Computed values

* InGaZnO₄ in a low-density amorphous state at 4.75 g/cm³, In atom (with a share of the trapped electrons; neighbours O at 2.24, 2.25, 2.44 and 2.63 Å; nearest metal Ga at 3.15 Å; 3.74 Å from the defect) at an O vacancy holding one H (charge -1; as H on metal; the missing O was bonded to 2 In and 1 Ga; nearest metals Ga at 1.7 Å, In at 2.6 Å, Ga at 3.2 Å, Zn at 3.3 Å and In at 3.5 Å): HSE06 on r2SCAN geometries (remark: such values missed their lab check, which had only other elements; a learned potential made the glass; it may ionize in a larger cell; metals trap two of the electrons, and in HSE06 such forms are almost never as stable as charge +1) C_Q (e²qQ/h) of ¹¹⁵In 193 MHz, asymmetry parameter η of the electric field gradient tensor 0.79